Calculated properties

Pd12Fe3Cr [P4/mmm, No. 123] by r2SCAN => unscreened plasma frequency 4.11 eV, Fermi-surface rms average of v_F 3.73 ×10⁵ m/s, ρ·λ 15.0 ×10⁻¹⁶ Ω m², ω_p,min 3.87 eV, largest principal plasma frequency 4.23 eV, ρ × λ (best axis) 13.3 ×10⁻¹⁶ Ω m²